borophosphosilicate glass with a 3:2:14 molar ratio of boron to phosphorus to silicon (model composition Si₂₈B₆P₄O₇₅), reaction B-O + H2S → B-SH + H-O of one molecule with one B-O bond, B–O scission at a site chosen as representative, 1.35 Å bond, target B bound to 3 O, leaving-group O shared by 1 B and 1 Si with a bridging angle of 142° by rev-vdW-DF2 on r2SCAN+rVV10 geometries (remark: barely checked against measurements; the glass is a bond-switching model; probably about 0.2 eV too low, to judge by coupled cluster on molecules) → TS energy (relative to the isolated molecule and bare glass) 1.78 eV, barrier to reaction from the molecule's energetically most favourable state beside the bond 1.86 eV
Si₂₂C₂₂O₃₃H₆₆ model of organosilicate glass (SiCOH) with a methyl-to-silicon ratio of 1, reaction Si-O + CH3OH → Si-OCH3 + H-O of one molecule with one Si-O bond, one site picked for a low-lying TS, d(Si–O) = 1.64 Å, ∠Si–O–Si = 127°, attacked Si bound to 3 O + 1 C, leaving O to 2 Si by r2SCAN on r2SCAN+rVV10 geometries (remark: barely checked against measurements; the glass is a bond-switching model; probably about 0.2 eV too low, to judge by coupled cluster on molecules) → TS energy (relative to the isolated molecule and bare glass) 1.30 eV, barrier to reaction from the molecule's energetically most favourable state beside the bond 1.59 eV
amorphous Ta2O5, reaction Ta-O + HCl → Ta-Cl + H-O of one molecule with one Ta-O bond, at one 2.01 Å bond picked for a low transition state, with the attacked Ta bonded to 5 O, and the leaving O to 3 Ta at angles of 100° and 141° to the bond by rev-vdW-DF2 on r2SCAN+rVV10 geometries (remark: barely checked against measurements; a learned potential made the glass; probably about 0.2 eV too low, to judge by coupled cluster on molecules; the search is unsure in glasses with a metal; the attacked bond doesn't fully break) → TS energy (relative to the isolated molecule and bare glass) 0.42 eV, barrier to reaction from the molecule's energetically most favourable state beside the bond 0.28 eV
borosilicate glass with four B to 15 Si (modelled as Si30B8O72), reaction B-O + HCl → B-Cl + H-O of one molecule with one B-O bond, mean over 3 typical bonds by rev-vdW-DF2 on r2SCAN+rVV10 geometries (remark: barely checked against measurements; the glass is a bond-switching model; probably about 0.2 eV too low, to judge by coupled cluster on molecules; at some sites the attacked bond doesn't fully break) → TS energy (relative to the isolated molecule and bare glass) 0.89 eV, barrier to reaction from the molecule's energetically most favourable state beside the bond 1.01 eV
amorphous SiO_x (x = 1.75) in a supercell of composition Si₄₀O₇₀, reaction Si-Si + HCl → Si-Cl + H-Si of one molecule with one Si-Si bond, scission of a representative 2.38 Å Si–Si bond, attacked end attached to 3 O and 1 Si, leaving end to 3 O and 1 Si at 107°, 108° and 118° relative to the scissile bond by r2SCAN+rVV10 (remark: barely checked against measurements; the glass is a bond-switching model; other bonds change too; probably about 0.2 eV too low, to judge by coupled cluster on molecules) → TS energy (relative to the isolated molecule and bare glass) 1.44 eV, barrier to reaction from the molecule's energetically most favourable state beside the bond 1.56 eV
Si₄₀O₄₀N₁₈C₁₀H₁₄ model of amorphous SiOCN with 11 at.% hydrogen, reaction Si-C + H2S → Si-SH + H-C of one molecule with one Si-C bond, for one typical 1.88 Å Si–C bond, with the attacked Si bonded to 2 O, 1 N and 1 C, and the leaving C to 4 Si at 105°, 111° and 122° to the bond by r2SCAN on r2SCAN+rVV10 geometries (remark: barely checked against measurements; the glass is a bond-switching model; probably about 0.2 eV too low, to judge by coupled cluster on molecules) → TS energy (relative to the isolated molecule and bare glass) 2.75 eV, barrier to reaction from the molecule's energetically most favourable state beside the bond 2.85 eV
a-SiO₂ (1 OH per 6 Si, Si₃₆O₇₅H₆ supercell), reaction Si-OH + HBr → Si-Br + H2O of one molecule with one Si-OH bond, at one typical 1.61 Å bond of the attacked SiO4 unit, leaving O attached to 1 H and 1 Si, its other bond at 121° to this one by rev-vdW-DF2 on r2SCAN+rVV10 geometries (remark: barely checked against measurements; the glass is a bond-switching model; probably about 0.2 eV too low, to judge by coupled cluster on molecules; the highest of 2 saddles; includes a lasting rearrangement of the glass; a higher saddle may lie on the way) → TS energy (relative to the isolated molecule and bare glass) 1.00 eV
amorphous hydrogenated silicon-rich nitride (SiN:H) with 13 atomic percent hydrogen (simulation cell Si₅₂N₅₆H₁₆), reaction Si-N + HBr → Si-Br + H-N of one molecule with one Si-N bond, at one 1.74 Å bond picked for a low transition state and for a low product, with the attacked Si bonded to 2 N and 2 Si, and the leaving N to 1 H and 2 Si at angles of 113° and 138° to the bond by PBE0-D3(BJ) on r2SCAN+rVV10 geometries (remark: barely checked against measurements; the glass is a bond-switching model; probably about 0.2 eV too low, to judge by coupled cluster on molecules; the attacked bond doesn't fully break) → TS energy (relative to the isolated molecule and bare glass) -0.22 eV, barrier to reaction from the molecule's energetically most favourable state beside the bond 0.20 eV
organosilicate glass (SiCOH) with CH3/Si = 1/3 (Si₃₀C₁₀O₅₅H₃₀ model), reaction Si-O + CH3OH → Si-OCH3 + H-O of one molecule with one Si-O bond, at one 1.63 Å bond selected for a low product energy, attacked Si coordinated by 3 O and 1 C, leaving O by 2 Si, Si–O–Si angle 151° by r2SCAN on r2SCAN+rVV10 geometries (remark: barely checked against measurements; the glass is a bond-switching model; probably about 0.2 eV too low, to judge by coupled cluster on molecules) → TS energy (relative to the isolated molecule and bare glass) 1.27 eV, barrier to reaction from the molecule's energetically most favourable state beside the bond 1.15 eV
P2O5-SiO2 glass with an atomic ratio Si:P of 8:1 (model composition Si₃₂P₄O₇₄), reaction Si-O + H2S → Si-SH + H-O of one molecule with one Si-O bond, attack on the Si of an SiO4 unit at one 1.62 Å bond chosen for a low saddle point, leaving O shared by 2 Si with a bridging angle of 132° by r2SCAN+rVV10 (remark: barely checked against measurements; the glass is a bond-switching model; probably about 0.2 eV too low, to judge by coupled cluster on molecules) → TS energy (relative to the isolated molecule and bare glass) 1.15 eV, barrier to reaction from the molecule's energetically most favourable state beside the bond 1.38 eV
Si₄₀C₄₄H₆₀ model of a-SiC:H at 42 at% H, reaction Si-H + H2S → Si-SH + H2 of one molecule with one Si-H bond, scissile bond 1.5 Å, one site picked for a low-lying TS, Si reaction center bound to 1 H and 3 C, departing H bound to 1 Si by r2SCAN+rVV10 (remark: barely checked against measurements; the glass is a bond-switching model; probably about 0.2 eV too low, to judge by coupled cluster on molecules) → TS energy (relative to the isolated molecule and bare glass) 1.48 eV, barrier to reaction from the molecule's energetically most favourable state beside the bond 1.53 eV
amorphous Si4O5N2, reaction Si-N + HCl → Si-Cl + H-N of one molecule with one Si-N bond, at one 1.73 Å bond picked as typical, with the attacked Si bonded to 2 O and 2 N, and the leaving N to 3 Si at angles of 107° and 129° to the bond by r2SCAN on r2SCAN+rVV10 geometries (remark: barely checked against measurements; a learned potential made the glass; probably about 0.2 eV too low, to judge by coupled cluster on molecules; the attacked bond doesn't fully break) → TS energy (relative to the isolated molecule and bare glass) 1.67 eV, barrier to reaction from the molecule's energetically most favourable state beside the bond 1.87 eV
amorphous MgAl2O4, reaction Al-O + HF → Al-F + H-O of one molecule with one Al-O bond, at one 1.76 Å bond picked for a low transition state, with the attacked Al bonded to 4 O, and the leaving O to 2 Al and 1 Mg at angles of 109° and 151° to the bond by PBE0-D3(BJ) on r2SCAN+rVV10 geometries (remark: barely checked against measurements; a learned potential made the glass; other bonds change too; probably about 0.2 eV too low, to judge by coupled cluster on molecules; the search is unsure in glasses with a metal; the attacked bond doesn't fully break; a higher saddle may lie on the way) → TS energy (relative to the isolated molecule and bare glass) -0.37 eV
fluorinated bixbyite In₂O₃(111), F areal density 3.4 × 10¹⁴ cm⁻², ligand transfer F* + AlCl(CH3)2 → Cl* + AlF(CH3)2, which hands Cl to a top In atom (originally bonded to 3 O and 3 F), A = 1.78 nm² per surface cell by ωB97M-V//r2SCAN+rVV10 (remark: r2SCAN+rVV10 missed its lab check on barriers; a higher saddle may lie on the way; a lower path may exist; the saddle may be that of another motion) → transition-state energy vs. reactants at infinite separation -1.08 eV, reverse activation energy from the adsorbed products 1.79 eV
alpha-cristobalite SiO₂ (101) surface bearing 4.9 F per square nanometre, etch step (*O)2SiF2 + Cl(g) → (*O)SiClF2 + *O• (Cl• breaking the Si-O back bond, from the Si side; once the site has reacted with 1 HF), A = 1.63 nm² per surface cell by HSE06-D3(BJ)//r2SCAN+rVV10 with a ωB97M-V cluster correction (remark: r2SCAN+rVV10 missed its lab check on barriers; semilocal DFT tends to lower or remove radicals' barriers; without the halogen atom's spin-orbit coupling) → transition-state energy vs. reactants at infinite separation 1.64 eV
TiO₂ in the amorphous state, reaction Ti-O + CH3OH → Ti-OCH3 + H-O of one molecule with one Ti-O bond, attack on the Ti of an TiO6 unit at one 1.84 Å bond chosen for a low saddle point, leaving O shared by 2 Ti with a bridging angle of 101° by r2SCAN+rVV10 (remark: barely checked against measurements; a learned potential made the glass; other bonds change too; probably about 0.2 eV too low, to judge by coupled cluster on molecules; the search is unsure in glasses with a metal; includes a lasting rearrangement of the glass) → TS energy (relative to the isolated molecule and bare glass) 0.18 eV